DFT results

1. Ti3B4 (No. 71): DFT (r2SCAN) electrons per atom (filled shells, Ti 3d) 2.8, band centre from the Fermi level (filled shells, Ti 3d) -2.04 eV, electrons per atom (filled shells, B 2p) 2.6, band centre from the Fermi level (filled shells, B 2p) -4.03 eV